DFT results

Crystal, Symmetry, Case, Method, Remark, Result
Pt(111) (clean surface), -, "tetrakis(dimethylamido)molybdenum adsorbed, 1.07 nm² surface unit cell", r2SCAN+rVV10, its electronic state is in doubt, E_ads of the molecule (negative = bound) -4.33 eV
HfSiO4, I41/amd, "vacancy of Si, charge -3, spin 1/2, about Cs symmetry, nucleus: Hf with 8 O at 1.97 to 2.42 Å, 2.13 Å from the atom with the most spin", r2SCAN on HSE06 geometries, this charge is never the stable one, atomic spin population (Voronoi partitioning) -0.007 electrons
gaseous WOCl4⁻, -, "doublet, anion of: tetrachlorooxotungsten", ωB97X-D3(BJ), -, net atomic charge of tungsten in the Hirshfeld scheme 0.49 e; net atomic charge of oxygen in the Hirshfeld scheme -0.31 e; partial charge per Cl atom (Hirshfeld) -0.29 e; W Hirshfeld spin population 0.81; O Hirshfeld spin population -0.03; unpaired spin population on each chlorine from Hirshfeld analysis 0.06
the reaction MoCp2Cl2* + Zn* → MoCp2Cl* + ZnCl* on Mo(110), -, -, harmonic transition-state theory on r2SCAN+rVV10//rev-vdW-DF2, "the same calculation in rev-vdW-DF2 missed its lab check on barriers; the path may rise further; the barrier may be far too high, as the path may not begin at the reactant's lowest pose; only an estimate, as no saddle converged", log10 of the forward reaction rate per site in s⁻¹ at unit coverages and 200 °C -13.9; log10 of the forward reaction rate per site in s⁻¹ at unit coverages and 300 °C -9.0; log10 of the forward reaction rate per site in s⁻¹ at unit coverages and 400 °C -5.7; log10 of the reverse reaction rate per site in s⁻¹ at unit coverages and 300 °C -33.9